Calculated properties

[HSE06 hybrid DFT] VCuCs2Te3S (Pca21): calculated Eg = 1.6 eV
[Boltzmann equation in r2SCAN+rVV10] ZnCdK2P2 (Pmm2), temperature: 300: average lattice thermal conductivity at 300 K from the Boltzmann transport equation with r2SCAN = 2.12 W m-1 K-1, lowest directional κL at 300 K (r2SCAN+vdW) = 1.05 W m-1 K-1, r2SCAN+rVV10 anisotropy ratio (max/min) of the lattice thermal conductivity at 300 K = 2.7, r2SCAN+vdW average phonon linewidth-to-frequency ratio at 300 K = 2.4 %, off-diagonal fraction κOD/κL at 300 K (BTE, r2SCAN) = 4.68 %
[Boltzmann equation in r2SCAN+U] Cu2SrO4 (Fmmm), temperature: 300: r2SCAN+U BTE lattice thermal conductivity κ_lat at 300 K, averaged over x, y and z = 13.82 W m-1 K-1, lowest directional κL at 300 K (r²SCAN+U) = 4.83 W m-1 K-1, lattice thermal conductivity anisotropy κ_max/κ_min at 300 K (r2SCAN+U) = 6.4, mode-averaged phonon linewidth normalized by frequency at 300 K in r2SCAN with a Hubbard U correction = 1.7 %, κC/(κP + κC) at T = 300 K (r2SCAN+U phonon BTE) = 2.00 %
[r2SCAN's bands fitted to HSE06's (with spin-orbit coupling)] ZnSb2O6 (P42/mnm): band gap used in the calculation (HSE06 with spin-orbit coupling) = 2.77 eV
[r2SCAN+rVV10] ScPtP (F-43m): density ρ = 8.39 g cm⁻³, E_hull (compound itself excluded from the hull) = 140 meV per atom, E_coh per atom = 5.83 eV atom⁻¹
[r2SCAN meta-GGA] Zr5C4O (R-3m): r2SCAN square-wire resistivity ρ (w = 8 nm, T = 300 K, any SOC correction included) = 55.6 μΩ-cm, r2SCAN Drude scattering time τ of electrons at 300 K, including any SOC correction = 3.9 fs, ρph(77 K) from Ziman's formula (r2SCAN, with any SOC correction) = 7.49 μΩ-cm, plasma frequency (r2SCAN, with any SOC correction) = 4.42 eV, phonon-limited TCR at 300 K (r2SCAN, including any SOC correction) = 0.408 % per K, ratio of the resistivity along the least conductive direction to that along the most conductive = 1.99
[Boltzmann equation in the hybrid HSE06] SnHfO4 (Pc): relative weight of the Wigner coherence term in κ_lat at 300 K (BTE with the HSE06 hybrid functional) = 4.30 %, κL,max/κL,min at 300 K (HSE06, BTE) = 1.72, lattice thermal conductivity along the least conductive direction at 300 K (BTE, HSE06) = 4.96 W m-1 K-1, average phonon broadening relative to mode frequency at 300 K from the BTE with the HSE06 hybrid functional = 1.57 %, mean phonon thermal conductivity at 300 K from Boltzmann transport with the HSE06 hybrid functional = 7.05 W m-1 K-1, κl,avg (HSE06, T = 300 K, grain size 20 nm) = 3.1 W m-1 K-1
[optB86b-vdW] La3Sb5Te12 (R3m): density ρ = 6.14 g cm⁻³, E_hull (compound itself excluded from the hull) = 106 meV per atom
[r2SCAN+rVV10] Tl6Se3I (P21/m): V/N = 33 Å³ per atom
[r2SCAN meta-GGA] Ta2KRb3Cs2O8 (P1), (100)-oriented surface: specific surface energy = 0.3 J m⁻²
[r2SCAN meta-GGA] CdPdAs (I4/mmm): V/N = 19 Å³ per atom
[r2SCAN meta-GGA] chalcopyrite BeCN2 (I-42d): E_f = -0.5 eV atom⁻¹